Calculated properties

[PBEsol] InBN₂ (P4̄m2, No. 115) (remark: doubtful: the cell and its end members may not have kept one structure): energy of mixing from BN and InN in the F-43m structure = 592.0 meV/atom